With DFT (r2SCAN), we obtain for the 193Ir Mössbauer spectrum of V4Rh3Ir2 (C2/m) a δ(Ir) relative to metallic Ir of 1.52 mm/s. With DFT (r2SCAN), we obtain for iridium-193 Mössbauer spectra of AcGeIrO6 (No. 163) a δ(Ir) relative to metallic Ir of -0.06 mm/s. With DFT (r2SCAN), we obtain for iridium-193 Mössbauer spectra of CaIr4In2Sn4 (No. 121) a δ(Ir) relative to metallic Ir of -0.67 mm/s. With DFT (r2SCAN), we obtain for the 193Ir Mössbauer spectrum of Nb4Rh5Ir (P-1) a δ(Ir) relative to metallic Ir of 1.30 mm/s. With DFT (r2SCAN), we obtain for iridium-193 Mössbauer spectra of Ir2ZnGe (No. 123) a δ(Ir) relative to metallic Ir of -1.30 mm/s. With DFT (r2SCAN), we obtain for iridium-193 Mössbauer spectra of Zr5IrCu4 (No. 123) a δ(Ir) relative to metallic Ir of 1.85 mm/s. With DFT (r2SCAN), we obtain for iridium-193 Mössbauer spectra of SrIrCu3 (No. 63) a δ(Ir) relative to metallic Ir of 1.33 mm/s. With DFT (r2SCAN), we obtain for the 193Ir Mössbauer spectrum of IrCu2Al4 (Cmmm) a δ(Ir) relative to metallic Ir of 0.02 mm/s. Calculations on the 193Ir Mössbauer spectrum of Zr3Ir4Ge2Si2 (Immm) with DFT (r2SCAN) yield a δ(Ir) relative to metallic Ir of -0.26 mm/s. With DFT (r2SCAN), we obtain for iridium-193 Mössbauer spectra of NiRh4Ir4 (No. 139) a δ(Ir) relative to metallic Ir of 0.57 mm/s. Calculations on the 193Ir Mössbauer spectrum of ZrRhIrIn (F-43m) with DFT (r2SCAN) yield a δ(Ir) relative to metallic Ir of 0.21 mm/s and a Mössbauer quadrupole splitting of iridium of 0.00 mm/s. Calculations on iridium-193 Mössbauer spectra of CaIr3Ga2 (No. 191) with DFT (r2SCAN) yield a δ(Ir) relative to metallic Ir of -0.14 mm/s. Calculations on iridium-193 Mössbauer spectra of SrIrPdGa2 (No. 129) with DFT (r2SCAN) yield a δ(Ir) relative to metallic Ir of -0.24 mm/s. Calculations on iridium-193 Mössbauer spectra of Ti8Nb2Ir (No. 12) with DFT (r2SCAN) yield a δ(Ir) relative to metallic Ir of 2.04 mm/s. Calculations on iridium-193 Mössbauer spectra of Zr3RhIr2 (No. 71) with DFT (r2SCAN) yield a δ(Ir) relative to metallic Ir of 2.27 mm/s. Calculations on iridium-193 Mössbauer spectra of Rh4IrPd (No. 123) with DFT (r2SCAN) yield a δ(Ir) relative to metallic Ir of 0.50 mm/s. Calculations on iridium-193 Mössbauer spectra of Sr3Ir4Ge4 (No. 217) with DFT (r2SCAN) yield a δ(Ir) relative to metallic Ir of -0.30 mm/s. Calculations on the 193Ir Mössbauer spectrum of IrGaAl (Pnma) with DFT (r2SCAN) yield a δ(Ir) relative to metallic Ir of -0.16 mm/s. Calculations on iridium-193 Mössbauer spectra of Y2Ir3Si (No. 166) with DFT (r2SCAN) yield a δ(Ir) relative to metallic Ir of 0.58 mm/s. Calculations on iridium-193 Mössbauer spectra of La6Rh2IrPt (No. 146) with DFT (r2SCAN) yield a δ(Ir) relative to metallic Ir of 3.57 mm/s. Calculations on iridium-193 Mössbauer spectra of KIrTeO6 (No. 74) with DFT (r2SCAN) yield a δ(Ir) relative to metallic Ir of -0.09 mm/s. With DFT (r2SCAN), we obtain for iridium-193 Mössbauer spectra of La3Ir2Sn4 (No. 12) a δ(Ir) relative to metallic Ir of -0.55 mm/s. With DFT (r2SCAN), we obtain for iridium-193 Mössbauer spectra of SrIr4Ga2Ge4 (No. 121) a δ(Ir) relative to metallic Ir of -0.18 mm/s. With DFT (r2SCAN), we obtain for iridium-193 Mössbauer spectra of TiNiIrZn (No. 119) a δ(Ir) relative to metallic Ir of 0.94 mm/s. Calculations on iridium-193 Mössbauer spectra of BaIrAuSb2 (No. 129) with r2SCAN+rVV10 yield a δ(Ir) relative to metallic Ir of -0.05 mm/s. Calculations on iridium-193 Mössbauer spectra of TaNbIrPt (No. 47) with DFT (r2SCAN) yield a δ(Ir) relative to metallic Ir of 0.83 mm/s. With DFT (r2SCAN), we obtain for the 193Ir Mössbauer spectrum of Ba2IrPt3Sb4 (P-4m2) a δ(Ir) relative to metallic Ir of -0.87 mm/s. With r2SCAN+rVV10, we obtain for the 193Ir Mössbauer spectrum of IrVTe4 (Cm) a δ(Ir) relative to metallic Ir of -0.67 mm/s. With DFT (r2SCAN), we obtain for iridium-193 Mössbauer spectra of MoIr2Zn (No. 123) a δ(Ir) relative to metallic Ir of 0.43 mm/s. Calculations on iridium-193 Mössbauer spectra of Sc3Ir2Au (No. 123) with DFT (r2SCAN) yield a δ(Ir) relative to metallic Ir of 1.28 mm/s. With DFT (r2SCAN), we obtain for iridium-193 Mössbauer spectra of YScIr (No. 12) a δ(Ir) relative to metallic Ir of 2.54 mm/s. Calculations on iridium-193 Mössbauer spectra of Ca2Co2RhIr2B4 (No. 69) with DFT (r2SCAN) yield a δ(Ir) relative to metallic Ir of 0.14 mm/s.